First-principles data

| crystal | space group | experiment | theory | remark | result |
|---|---|---|---|---|---|
| CoTiCl₆ | R-3, no. 148 | - | SevenNet-l3i5 (machine-learned potential) | - | formation energy -1.10 eV atom⁻¹ |
| TiAl5TaFe2 | Cm | - | r²SCAN | - | net magnetization 0.30 μB per atom |
| YbAu2 | P6/mmm | - | r²SCAN | 4f levels left out | calculated E_gap 0.00 eV |
| CuAlSe2 | R3m | CuAlSe2 (chalcopyrite, I-42d): refractive index 2.6 | PBEsol | - | optical reflectance for 589 nm light 27.33 %; index of refraction at 589 nm 3.072; k at 589 nm 0.572; index of refraction at 193 nm 1.930; k at 193 nm 2.273 |